Crystal & Space group & Theory & Calculated electronic band gap [eV] \\
\hline
α′-InAg3 & Pm-3m & DFT (LDA) & 0.0 \\